First-principles data

Crystal	System	Method	Remark	log10 k_f (k_f in s⁻¹, ZPE-corrected) at 125 °C	log10 k_f (k_f in s⁻¹, ZPE-corrected) at 400 °C	log10 of the ZPE-corrected reverse rate constant in s⁻¹ at 125 °C	log10 of the ZPE-corrected reverse rate constant in s⁻¹ at 400 °C
As DB (AsGaIn back-bonded) near Al₂O₃/In₀.₅Ga₀.₅As(001) with As termination	1.4 Å into the In0.5Ga0.5As from interface 2, the lower As-terminated (001) face of In0.5Ga0.5As against Al2O3, total charge 0, reaction: among the atoms of As-H + HCl, a step that breaks As-H, As-H and Ga-As and forms As-As and H-H	RPBE + transition-state theory with a kT/h prefactor	one path at one site in one model; a more direct path may be much lower; not checked against measurements	-5.0	2.5	3.6	7.6
O vacancy near the interface of SiO₂ on 4H-SiC, polar (0001)/(000-1) faces	5.6 Å into the amorphous SiO2 from interface 2, the C face, (000-1), of 4H-SiC against SiO2, total charge 0, reaction: Si-Si + H2O → Si-OH + H-Si	r2SCAN+rVV10 + transition-state theory with a kT/h prefactor	one path at one site in one model; an end point may not be fully relaxed; not checked against measurements	-8.9	0.3	-26.2	-10.0